Relaxed structures from a DFT study of interstitial C near the interface of Al2O3 on 4H-SiC(0001)

They can include metastable forms and reference structures, such as a clean host or a free molecule. Learned potentials proposed many of the starting structures, and made any amorphous part.

A periodic cell (Al100C151H8O162Si150, charge -4), relaxed in HSE06:
571
Lattice="10.6706 11.0892 0 -11.5242 11.0892 0 0.2194 0.2714 24.2736" pbc="T T T"
C -3.369 11.87 0.124
C 7.756 11.877 0.126
C -3.795 3.734 0.248
C 4.302 4.486 0.237
C -4.631 6.661 0.174
C -7.623 7.535 0.247
C 0.42 8.238 0.215
C -5.543 9.633 0.2
C 5.578 9.623 0.209
C -1.208 14.168 0.237
C -4.217 14.831 0.225
C 3.854 15.524 0.179
C -5.039 17.752 0.243
C 0.018 19.295 0.164
C -0.804 3.121 0.305
C 1.269 5.239 0.333
C 3.417 7.539 0.323
C -2.457 8.918 0.272
C -8.499 10.509 0.28
C 2.586 10.493 0.307
C -11.457 11.145 0.254
C -0.384 11.169 0.297
C -6.356 12.625 0.348
C 4.747 12.604 0.335
C -2.855 19.991 0.256
C 2.238 2.384 0.372
C -1.65 5.999 0.442
C 1.79 13.428 0.369
C 0.869 16.32 0.375
C -2.066 17.061 0.427
Si 0.453 1.855 0.806
Si -2.486 2.524 0.814
Si -6.359 6.2 0.753
Si 4.744 6.218 0.804
Si -4.243 8.413 0.768
Si 6.898 8.404 0.812
Si 9.012 10.672 0.845
Si -5.063 11.339 0.804
Si 6.065 11.352 0.807
Si -2.931 13.594 0.788
Si 1.304 18.122 0.8
Si -3.378 5.46 0.878
Si 1.677 7.021 0.854
Si -7.201 9.221 0.901
Si 3.916 9.222 0.937
Si -10.202 9.894 0.857
Si 0.867 9.905 0.905
Si -2.121 10.679 0.862
Si 0.028 12.926 0.868
Si -5.92 14.372 0.871
Si 5.177 14.359 0.854
Si -3.794 16.536 0.905
Si 2.631 4.088 1.008
Si -0.412 4.75 1.048
Si -1.204 7.713 0.985
Si -8.045 12.174 1.002
Si 3.064 12.17 1.001
Si 2.212 15.146 1.001
Si -1.596 18.792 0.955
Si -0.817 15.83 1.054
C 0.496 1.792 2.744
C -2.508 2.515 2.748
C -6.359 6.223 2.707
C 4.735 6.239 2.74
C -4.204 8.436 2.712
C 6.902 8.437 2.735
C -5.063 11.39 2.74
C 6.041 11.386 2.736
C -2.931 13.608 2.732
C 1.337 18.058 2.744
C -3.373 5.476 2.782
C 1.74 6.97 2.778
C -7.214 9.216 2.797
C 3.889 9.211 2.809
C -10.177 9.919 2.769
C 0.912 9.928 2.796
C -2.083 10.668 2.766
C 9.022 10.662 2.754
C -8.052 12.163 2.85
C 3.044 12.151 2.845
C 0.061 12.887 2.774
C -5.923 14.366 2.777
C 5.17 14.358 2.765
C -3.794 16.56 2.797
C -1.635 18.793 2.829
C 2.612 4.042 2.861
C -0.379 4.755 2.894
C -1.223 7.713 2.85
C 2.191 15.111 2.852
C -0.807 15.829 2.887
Si -1.222 1.3 3.377
Si 0.903 3.509 3.444
Si -2.103 4.238 3.422
Si -5.081 5 3.384
Si 3.038 5.769 3.427
Si -2.948 7.207 3.398
Si -5.921 7.954 3.35
Si 5.186 7.953 3.381
Si -8.907 8.69 3.401
Si 2.182 8.69 3.418
Si -0.806 9.442 3.421
Si -3.795 10.158 3.375
Si 7.319 10.162 3.377
Si -6.76 10.915 3.42
Si 4.345 10.915 3.424
Si -9.77 11.645 3.405
Si 1.326 11.648 3.421
Si -1.662 12.39 3.392
Si -4.639 13.115 3.374
Si 6.463 13.116 3.371
Si -7.619 13.889 3.446
Si 3.485 13.881 3.441
Si -2.53 15.321 3.429
Si -5.508 16.091 3.403
Si 2.622 16.852 3.4
Si -0.354 17.572 3.437
Si -3.356 18.294 3.401
Si -1.217 20.527 3.4
Si 0.053 6.482 3.464
Si 0.483 14.598 3.451
C -1.225 1.3 5.288
C 0.91 3.506 5.334
C -2.093 4.247 5.317
C -5.078 4.996 5.289
C 3.04 5.746 5.325
C 0.055 6.476 5.345
C -2.945 7.211 5.3
C -5.924 7.947 5.271
C 5.175 7.946 5.291
C -8.911 8.683 5.303
C 2.185 8.685 5.315
C -0.804 9.44 5.311
C -3.794 10.162 5.284
C 7.309 10.161 5.281
C -6.775 10.91 5.313
C 4.325 10.907 5.31
C -9.767 11.643 5.304
C 1.33 11.645 5.31
C -1.658 12.391 5.298
C -4.647 13.12 5.29
C 6.451 13.117 5.281
C -7.626 13.873 5.333
C 3.473 13.867 5.324
C 0.484 14.595 5.331
C -2.52 15.332 5.32
C -5.506 16.087 5.304
C 2.616 16.831 5.302
C -0.364 17.56 5.323
C -3.363 18.296 5.299
C -1.225 20.525 5.296
Si 0.479 1.781 5.931
Si 2.616 4.015 5.949
Si -0.379 4.742 5.941
Si -3.371 5.487 5.919
Si -6.348 6.231 5.918
Si 4.747 6.226 5.942
Si -1.238 7.71 5.927
Si -4.226 8.441 5.917
Si 6.88 8.439 5.917
Si -7.202 9.178 5.918
Si 3.896 9.178 5.927
Si 0.905 9.918 5.93
Si -2.093 10.664 5.918
Si 9.015 10.663 5.906
Si -5.072 11.393 5.922
Si 6.033 11.393 5.912
Si -8.06 12.139 5.93
Si 3.041 12.138 5.925
Si 0.05 12.871 5.932
Si -2.95 13.611 5.93
Si 8.153 13.611 5.916
Si -5.917 14.361 5.936
Si 5.185 14.36 5.917
Si 2.192 15.103 5.931
Si -0.804 15.833 5.931
Si -3.796 16.574 5.927
Si 1.339 18.054 5.937
Si -1.654 18.798 5.915
Si 0.482 21.005 5.921
Si 1.758 6.965 5.957
C 0.479 1.779 7.817
C 2.616 4.008 7.842
C -0.378 4.739 7.83
C -3.362 5.489 7.804
C 4.745 6.217 7.836
C 1.756 6.953 7.842
C -1.238 7.711 7.805
C -4.232 8.44 7.809
C 6.873 8.434 7.804
C -7.209 9.177 7.815
C 3.89 9.175 7.821
C 0.907 9.91 7.813
C -2.095 10.663 7.806
C 9.008 10.659 7.793
C -5.084 11.387 7.811
C 6.021 11.386 7.795
C -8.064 12.138 7.817
C 3.038 12.135 7.807
C 0.055 12.867 7.815
C -2.955 13.609 7.821
C 8.145 13.609 7.808
C -5.917 14.361 7.829
C 5.185 14.36 7.805
C 2.19 15.094 7.818
C -0.803 15.829 7.814
C -3.79 16.575 7.811
C 4.321 17.315 7.812
C 1.335 18.041 7.824
C -1.657 18.796 7.795
C 0.481 20.995 7.806
Si -0.816 3.004 8.431
Si -1.659 5.989 8.444
Si -2.526 8.934 8.438
Si 8.579 8.931 8.427
Si -8.489 10.411 8.449
Si 2.609 10.414 8.449
Si -0.379 11.135 8.432
Si -3.392 11.878 8.445
Si 7.716 11.878 8.427
Si -6.353 12.632 8.446
Si 4.751 12.63 8.418
Si 1.766 13.368 8.441
Si -1.238 14.096 8.422
Si 3.901 15.588 8.436
Si -2.084 17.077 8.435
Si 0.049 19.27 8.442
Si -0.801 22.223 8.426
Si 1.329 5.225 8.483
Si -4.64 6.711 8.452
Si 3.464 7.45 8.464
Si 0.467 8.185 8.45
Si -5.509 9.664 8.471
Si 5.6 9.663 8.453
Si -9.338 13.371 8.456
Si -4.217 14.867 8.472
Si 6.886 14.868 8.451
Si -7.199 15.578 8.489
Si 0.906 16.317 8.452
Si -5.067 17.798 8.461
Si 3.039 18.545 8.455
C -0.837 2.987 10.308
C -1.646 6.004 10.316
C -4.636 6.701 10.334
C 0.468 8.178 10.334
C -2.535 8.939 10.314
C 8.573 8.933 10.301
C -8.498 10.417 10.344
C 2.607 10.423 10.348
C -0.378 11.122 10.314
C -3.419 11.869 10.34
C 7.69 11.867 10.318
C -6.364 12.637 10.317
C 4.749 12.639 10.286
C -1.244 14.081 10.293
C 3.901 15.577 10.33
C -2.066 17.089 10.305
C -5.063 17.79 10.343
C 0.055 19.254 10.333
C -0.803 22.205 10.307
C 2.182 2.285 10.36
C 1.325 5.209 10.395
C 3.454 7.444 10.354
C -5.524 9.65 10.382
C 5.591 9.655 10.353
C 1.772 13.369 10.351
C -4.204 14.882 10.386
C 6.89 14.885 10.366
C -7.199 15.561 10.408
C 0.904 16.295 10.355
C 3.028 18.537 10.35
Si 0.46 1.761 10.893
Si -0.42 4.723 10.95
Si 3.883 9.167 10.947
Si 8.994 10.65 10.892
Si -2.11 10.654 10.905
Si -8.06 12.145 10.948
Si 3.063 12.148 10.947
Si 0.045 12.854 10.888
Si -2.953 13.591 10.869
Si 8.119 13.586 10.889
Si 5.191 14.351 10.918
Si 2.2 15.092 10.942
Si -0.831 15.817 10.925
Si 4.333 17.311 10.938
Si -1.665 18.81 10.944
Si 0.475 20.973 10.946
Si 2.611 3.991 11.017
Si -3.317 5.541 11.031
Si 4.758 6.221 10.969
Si 1.739 6.945 10.97
Si -1.249 7.728 10.961
Si -4.231 8.417 11
Si 6.878 8.42 10.991
Si -7.236 9.171 10.993
Si 0.902 9.889 10.953
Si -5.147 11.379 11.007
Si 5.978 11.384 10.966
Si -5.895 14.327 11.023
Si -3.738 16.63 11.031
Si 1.326 18.013 10.961
H 0.464 1.716 12.367
H 0.056 12.818 12.363
H 4.309 17.276 12.427
O -0.566 4.628 12.525
H 4.739 6.23 12.458
O -2.04 10.72 12.539
O 9.06 10.715 12.523
O -2.988 13.508 12.532
O 7.978 13.498 12.541
O -0.924 15.743 12.508
O 1.783 6.962 12.609
O -1.364 7.895 12.61
O -4.186 8.259 12.591
O 6.928 8.297 12.588
O -7.396 9.255 12.636
O 3.801 9.266 12.586
O 0.889 9.716 12.593
O -5.38 11.434 12.626
O 5.758 11.449 12.596
O -8.01 12.19 12.606
O 3.206 12.231 12.619
O 5.172 14.259 12.586
O 2.36 15.093 12.621
O -3.519 16.816 12.65
O 1.407 17.966 12.613
O -1.771 18.978 12.592
O 0.449 20.785 12.589
O 2.677 3.946 12.71
O -3.114 5.691 12.659
O -5.798 14.19 12.661
Al 4.261 10.812 13.477
Al 3.592 13.952 13.549
Al -3.405 18.507 13.548
Al -3.015 7.396 13.585
Al -6.859 10.935 13.631
Al -4.474 13.493 13.642
Al -1.793 4.087 13.664
Al 1.968 8.454 13.673
Al -0.989 9.417 13.699
Al -1.959 12.126 13.747
Al 9.109 12.091 13.741
Al 6.464 13.395 13.737
Al -2.084 15.196 13.69
Al 1.649 19.569 13.655
Al -1.336 20.486 13.676
Al -8.071 13.618 13.877
Al 2.141 16.459 13.95
O -0.845 2.585 14.138
Al 2.535 5.253 14.086
O -1.174 13.689 14.159
O -0.659 11.095 14.418
O 10.466 11.097 14.39
O -3.402 3.736 14.566
O -2.418 8.846 14.635
O -8.37 10.14 14.638
O 2.72 10.068 14.572
O -3.596 12.13 14.567
O 7.513 12.06 14.59
O 4.695 12.964 14.613
O -3.721 14.861 14.558
O -2.788 19.951 14.617
O 2.846 6.941 14.744
O -6.86 12.6 14.747
O -9.582 12.794 14.715
O 3.51 15.411 14.736
O 2.468 18.108 14.707
O 0.085 19.835 14.743
O 0.458 8.799 14.758
Al -10.026 10.952 14.847
Al 1.067 10.96 14.846
O 3.762 4.127 14.896
O 1.593 12.681 14.85
O 1.155 4.498 15.013
O -1.389 5.192 15.049
O 0.85 15.574 14.955
O -1.726 16.329 15.05
Al 0.585 2.78 15.098
O -5.85 10.248 15.095
O 5.156 10.399 15.116
Al 0.304 13.823 15.082
O -3.516 6.778 15.248
O -3.898 17.882 15.217
Al -3.191 5.094 15.748
Al -4.456 11.161 15.747
Al -3.58 16.208 15.714
Al 6.685 11.112 15.777
Al 0.041 5.461 16.045
Al 3.814 9.551 16.048
Al -0.258 16.536 15.982
Al -7.176 9.504 16.07
Al 4.314 12.415 16.239
Al -3.332 19.417 16.232
Al -3 8.355 16.268
Al 4.022 15.418 16.431
Al 2.778 7.095 16.512
Al -6.897 12.437 16.511
Al 2.457 18.191 16.478
O 0.893 6.885 16.577
Al 0.335 8.607 16.598
O -10.536 10.554 16.57
O 0.582 10.639 16.604
Al -7.204 15.34 16.588
O 0.588 17.925 16.596
Al -0.033 19.649 16.6
O -0.158 2.352 16.664
O -0.535 13.425 16.652
O -5.364 15.399 16.741
O 5.806 15.373 16.738
O -6.529 7.885 16.75
O 4.504 7.967 16.828
O -8.742 8.814 16.83
O 2.279 8.831 16.807
O -5.15 12.48 16.835
O 7.381 9.936 16.872
O -3.676 10.048 16.862
O 5.975 12.406 16.87
O 3.462 11.069 16.974
O -7.476 10.912 17.15
O 3.618 13.797 17.139
O -1.408 8.464 17.16
O -1.789 19.402 17.162
O -2.243 5.054 17.324
O 3.166 5.497 17.331
O -2.668 16.079 17.293
O 2.816 16.537 17.253
O -7.563 13.794 17.394
Al 0.222 0.86 17.544
Al -0.178 11.975 17.579
O -0.087 15.743 17.619
O 0.294 4.711 17.685
Al -4.681 14.008 17.696
Al 6.447 13.956 17.688
O -4.228 18.464 17.696
O -3.857 7.443 17.755
Al -9.149 10.364 17.829
Al 1.926 10.388 17.83
Al -1.489 14.602 17.75
Al -1.053 3.527 17.853
O -9.635 12.09 18.107
O -2.986 13.659 18.053
O 8.114 13.662 18.088
Al 5.643 7.752 18.181
Al -5.637 7.703 18.304
Al -2.887 17.484 18.349
Al -2.515 6.444 18.411
O 9.565 11.209 18.422
O 1.436 12.116 18.387
Al 1.451 16.179 18.411
Al 1.805 5.141 18.548
O 0.579 9.099 18.644
Al -3.929 10.28 18.647
O -1.415 11.205 18.565
Al 2.862 13.137 18.598
O 0.232 20.014 18.573
Al 7.245 10.248 18.682
O -5.498 9.483 18.8
O 5.62 9.432 18.894
Al -1.203 9.017 19.007
Al -8.522 13.029 19.11
Al -1.506 19.921 19.125
O 1.939 14.574 19.203
O -0.479 2.587 19.314
O 2.793 9.907 19.253
O -0.902 13.69 19.257
O 5.795 14.427 19.35
O 2.252 3.593 19.353
O -5.562 6.18 19.437
O -1.284 7.209 19.422
O -8.402 9.986 19.415
Al -2.374 12.507 19.409
Al 8.767 12.473 19.413
O -5.302 14.546 19.358
O -1.635 18.116 19.389
O 5.346 6.457 19.515
O -7.389 7.741 19.484
Al -6.717 10.474 19.545
O 6.935 11.831 19.544
O -4.106 11.869 19.516
O 4.185 12.218 19.484
O -6.811 12.267 19.499
O 8.275 9.211 19.613
O -2.895 9.285 19.614
O 1.749 6.58 19.658
Al 4.371 10.411 19.674
O 1.213 17.392 19.703
Al 1.55 19.295 19.66
O -2.843 5.384 19.806
O -3.421 16.553 19.763
Al 1.796 8.466 19.855
Al -4.484 4.945 19.987
Al -5.073 16.19 19.966
Al 0.574 13.889 20.142
Al 0.883 2.978 20.422
Al 5.563 13.034 20.443
Al -5.569 13.158 20.458
O 3.35 8.174 20.727
Al 3.992 17.875 20.74
C -9.49 12.204 20.81
O 0.447 4.657 20.934
Al -2.1 17.304 20.937
Al -1.577 6.249 20.967
Al 4.419 6.919 21.038
O -0.944 9.666 21.014
O -1.219 20.35 20.95
O 9.153 11.898 21.129
O 1.095 12.435 21.075
O -1.929 12.183 21.224
O 0.259 15.205 21.235
O -6.785 10.252 21.304
Al -8.666 10.371 21.328
Al 1.454 5.985 21.448
Al 8.587 9.135 21.439
Al -2.702 9.16 21.433
Al 1.049 16.859 21.448
O 1.244 19.831 21.391
O 1.368 9.286 21.51
O 4.526 10.337 21.452
Al -0.381 11.316 21.501
O 3.423 5.563 21.648
O 4.015 13.639 21.596
O -6.916 13.842 21.649
O 2.983 16.594 21.57
Al 0.242 0.831 21.662
O -2.842 7.354 21.684
O -5.471 7.732 21.661
O -3.266 18.41 21.684
O -4.635 5.029 21.802
O -0.052 7.042 21.767
O -4.288 13.378 21.791
O 6.834 13.363 21.797
O -5.1 16.202 21.809
O -0.519 17.801 21.783
O 5.708 7.841 21.884
O 0.11 2.533 22.015
O -4.011 10.263 21.978
O 7.258 10.263 21.985
O -2.294 15.718 22.017
O -1.87 4.732 22.127
Al 3.019 9.386 22.093
Al 2.59 12.545 22.133
Al -8.328 12.755 22.179
Al -3.349 11.894 22.363
Al 7.866 11.926 22.362
Al -0.346 19.605 22.388
Al -4.277 6.744 22.483
Al -0.049 8.685 22.512
Al -5.847 9.348 22.54
Al 5.741 9.553 22.514
Al -3.876 14.99 22.524
Al -3.4 3.908 22.565
Al 3.553 15.183 22.594
Al -7.471 15.302 22.646
Al -4.642 17.848 22.58
Al -0.249 4.083 22.669
Al -0.695 15.309 22.752
O -1.811 9.16 23.149
O 2.797 11.004 23.089
O -8.295 11.168 23.122
O -0.501 22.139 23.136
O 2.746 2.987 23.237
O 1.191 5.253 23.195
O 3.545 8.145 23.204
O -7.307 8.322 23.182
O -0.033 11.319 23.16
O 2.223 13.908 23.195
O 0.841 16.295 23.246
O -2.222 20.12 23.151
H -6.146 12.904 23.529
H 4.936 12.876 23.515
H -1.352 6.297 23.63
H -1.791 17.385 23.613
